| formula | functional | remark | log10 of the forward rate constant in s⁻¹ (200 °C) | log10 of the forward rate constant in s⁻¹ (300 °C) | log10 of the forward rate constant in s⁻¹ (400 °C) |
|---|---|---|---|---|---|
| decomposition of surface-bound RuO(C6H6) to surface-bound Ru(C6H6) and oxygen adatom on Ru(0001) | harmonic transition-state theory on optB88-vdW//rev-vdW-DF2 | the same calculation in rev-vdW-DF2 missed its lab check on barriers; an adsorbate's ring lies on the surface, and has nearly left its metal | 11.4 | 11.8 | 12.0 |